DFT results

Within HSE06 hybrid DFT, the Au_{Si}-H_{i} associate in Si (silicon) (charge +1, spin 1/2, about C1 symmetry, nucleus: Si with 4 Si at 2.36 to 2.37 Å, 3.8 Å from the atom with the most spin) is found to have a spin density integrated over the atom's Voronoi cell of 0.028 electrons, a s-orbital spin population in the atom's PAW sphere of 0.002 electrons, a l = 1 component of the spin population in the atom's PAW sphere of 0.012 electrons and a d-projected spin magnetization within the atom's PAW sphere of 0.001 electrons.